{"compound": "epsilon-InNi", "system": "at 300 K", "method": "r2SCAN meta-GGA", "remark": "metallic, and in good metals electrons carry most of the heat; the lattice part leaves out scattering by electrons, so may be too high", "electronic heat conductivity λ_e at 300 K by the Wiedemann–Franz–Lorenz law [W m-1 K-1]": 89, "κ_lat [W m-1 K-1]": 5.6, "isotopically pure lattice thermal conductivity [W m-1 K-1]": 5.7, "κ_L at 100 nm grain size [W m-1 K-1]": 4.3, "lattice heat diffusivity [mm²/s]": 2.4, "C_V/V [MJ/(m³ K)]": 2.31, "anharmonic phonon linewidth as a percentage of phonon frequency (weighted by heat capacity)": 1.3}
{"compound": "Ti3P-type Ta3Si", "system": "at 300 K", "method": "r2SCAN meta-GGA", "remark": "metallic, and in good metals electrons carry most of the heat; the lattice part leaves out scattering by electrons, so may be too high", "electronic thermal conductivity at 300 K from the Wiedemann–Franz law (PBEsol) [W m-1 K-1]": 5.5, "intragrain lattice thermal conductivity along a for a grain size of 100 nm [W m-1 K-1]": 6.1, "phonon thermal conductivity in the b direction inside one 100 nm grain [W m-1 K-1]": 6.1, "phonon thermal conductivity in the c direction inside one 100 nm grain [W m-1 K-1]": 7.6}
{"compound": "hexagonal TiB2", "system": "at 300 K", "expt.": "thermal conductivity = 65 W/(m K) (hexagonal)", "method": "r2SCAN meta-GGA", "remark": "metallic, and in good metals electrons carry most of the heat; the lattice part leaves out scattering by electrons, so may be too high", "electronic heat conductivity λ_e at 300 K by the Wiedemann–Franz–Lorenz law [W m-1 K-1]": 110, "κ_lat [W m-1 K-1]": 140, "isotopically pure lattice thermal conductivity [W m-1 K-1]": 160, "κ_L at 100 nm grain size [W m-1 K-1]": 39, "lattice heat diffusivity [mm²/s]": 49, "C_V/V [MJ/(m³ K)]": 2.83, "anharmonic phonon linewidth as a percentage of phonon frequency (weighted by heat capacity)": 0.33}
{"compound": "Ti6O", "space_group": "P-31m", "system": "at 300 K", "expt.": "Ti6O (phase not stated): thermal conductivity = 4.39 W/(m K) (300 to 1100 K)", "method": "r2SCAN meta-GGA", "remark": "metallic, and in good metals electrons carry most of the heat; the lattice part leaves out scattering by electrons, so may be too high", "electronic heat conductivity λ_e at 300 K by the Wiedemann–Franz–Lorenz law [W m-1 K-1]": 11, "a-axis phonon thermal conductivity κ_ph [W m-1 K-1]": 14, "phonon thermal conductivity along b [W m-1 K-1]": 14, "lattice thermal conductivity along the c axis [W m-1 K-1]": 17}